Calculated properties

Within HSE06 with r2SCAN's spin-orbit shift, LaOI on HfS3 is found to have a calculated lower sheet's gap of 1.94 eV and a calculated upper sheet's gap of 4.50 eV.
Within HSE06 with r2SCAN's spin-orbit shift, a vertical SrFI/SiH heterostructure of monolayers is found to have a calculated lower sheet's gap of 2.91 eV and a calculated upper sheet's gap of 5.42 eV.
a vertical hafnium diselenide/PtTeSe heterostructure of monolayers was studied in HSE06 with r2SCAN's spin-orbit shift, where its calculated lower sheet's gap equals 1.13 eV and its calculated upper sheet's gap equals 1.13 eV.
a vertical PtTeSe/zirconium diselenide heterostructure of monolayers was studied in HSE06 with r2SCAN's spin-orbit shift, where its calculated lower sheet's gap equals 1.08 eV and its calculated upper sheet's gap equals 1.13 eV.